First-principles data

1. C9H10NO12Tb [P-1]: r²SCAN+rVV10 second-order elastic constant C44 17.0 GPa, second-order elastic constant C55 12.2 GPa, second-order elastic constant C66 12.6 GPa, second-order elastic constant C14 5.6 GPa, second-order elastic constant C15 3.5 GPa, second-order elastic constant C16 7.8 GPa
2. Fe₃Rh₅ [Cmmm]: r2SCAN second-order elastic constant C11 278 GPa, second-order elastic constant C12 208 GPa, second-order elastic constant C13 208 GPa, second-order elastic constant C22 307 GPa, second-order elastic constant C23 141 GPa, second-order elastic constant C33 300 GPa
3. CsV₂SbO₈ [P2₁/c]: r2SCAN second-order elastic constant C44 7.2 GPa, second-order elastic constant C55 28.9 GPa, second-order elastic constant C66 17.9 GPa, second-order elastic constant C15 6.0 GPa, second-order elastic constant C25 -0.6 GPa, second-order elastic constant C35 6.7 GPa
4. C12H8BrFO [Cc]: r²SCAN+rVV10 second-order elastic constant C46 0.5 GPa
5. Lu₂TiO₅ [C2/c]: r2SCAN second-order elastic constant C44 48.5 GPa, second-order elastic constant C55 68.7 GPa, second-order elastic constant C66 73.8 GPa, second-order elastic constant C15 22.9 GPa, second-order elastic constant C25 23.8 GPa, second-order elastic constant C35 -18.3 GPa
6. CoRh₃As₄ [Pm]: r2SCAN second-order elastic constant C11 269 GPa, second-order elastic constant C12 118 GPa, second-order elastic constant C13 118 GPa, second-order elastic constant C22 245 GPa, second-order elastic constant C23 118 GPa, second-order elastic constant C33 222 GPa
7. RbSb(AsO4)2 [P-3]: r2SCAN second-order elastic constant C11 84.7 GPa, second-order elastic constant C12 11.6 GPa, second-order elastic constant C13 13.9 GPa, second-order elastic constant C33 26.9 GPa, second-order elastic constant C44 18.9 GPa, second-order elastic constant C14 1.5 GPa
8. Pb₂O₃ [P2₁/c]: r2SCAN second-order elastic constant C11 144 GPa, second-order elastic constant C12 51.0 GPa, second-order elastic constant C13 43.4 GPa, second-order elastic constant C22 150 GPa, second-order elastic constant C23 52.0 GPa, second-order elastic constant C33 117 GPa
9. ZrRuZn4 [F-43m]: r2SCAN second-order elastic constant C11 289 GPa, second-order elastic constant C12 88.1 GPa, second-order elastic constant C44 84.6 GPa
10. Sr₄Ag₃Au [Pmm2]: r2SCAN second-order elastic constant C11 46.6 GPa, second-order elastic constant C12 26.8 GPa, second-order elastic constant C13 22.1 GPa, second-order elastic constant C22 54.7 GPa, second-order elastic constant C23 24.9 GPa, second-order elastic constant C33 48.0 GPa
11. C₆H₈N₂O₆ [P1̄]: r²SCAN+rVV10 second-order elastic constant C44 6.0 GPa, second-order elastic constant C55 21.9 GPa, second-order elastic constant C66 14.8 GPa, second-order elastic constant C14 4.9 GPa, second-order elastic constant C15 29.8 GPa, second-order elastic constant C16 4.5 GPa
12. MgGa2O4 [Cm]: r2SCAN second-order elastic constant C11 334 GPa, second-order elastic constant C12 128 GPa, second-order elastic constant C13 109 GPa, second-order elastic constant C22 349 GPa, second-order elastic constant C23 109 GPa, second-order elastic constant C33 359 GPa
13. La₃Au₂Al₇ [R3̄m]: r2SCAN second-order elastic constant C11 146 GPa, second-order elastic constant C12 42.3 GPa, second-order elastic constant C13 59.3 GPa, second-order elastic constant C33 154 GPa, second-order elastic constant C44 58.2 GPa, second-order elastic constant C14 -7.6 GPa
14. Ca₂CoTiO₆ [P2₁/c]: r²SCAN+U second-order elastic constant C46 1.7 GPa
15. C₁₀H₁₀N₄O₂ [C2/c]: r²SCAN+rVV10 second-order elastic constant C46 -0.4 GPa
16. TiPdZn6 [Amm2]: r2SCAN second-order elastic constant C11 208 GPa, second-order elastic constant C12 97.9 GPa, second-order elastic constant C13 60.4 GPa, second-order elastic constant C22 123 GPa, second-order elastic constant C23 105 GPa, second-order elastic constant C33 174 GPa